DFT results

- MgTi₅N₆ in C2/m, No. 12: SevenNet-0 (machine-learned potential) Hill shear modulus 136.6 GPa, polycrystalline Young's modulus (Hill) 347.9 GPa, polycrystalline Poisson's ratio ν (Hill average) 0.274, longitudinal sound velocity v_l (polycrystalline) 9.400 km/s, S-wave velocity of the polycrystalline material 5.249 km/s, θ_D from elastic constants 815.6 K